| formula | system | functional | remark | energy change on moving the solute from an interstitial site in bulk Mo to its most stable site on either fracture surface [eV] |
|---|---|---|---|---|
| N at the Σ9 (221)[1-10] symmetric tilt grain boundary in bcc Mo | one solute atom per 0.89 nm² | DFT (r2SCAN) | not checked against measurements | -2.40 |